{"compound": "formation of the N₂H⁺/H⁻ ion pair in electron collisions with free N₂H₂ molecules", "system": "parent molecule: diazene", "method": "ωB97M-V//ωB97X-D3(BJ)", "remark": "not checked against measurements", "reaction threshold energy from thermochemistry at 0 K [eV]": 10.14}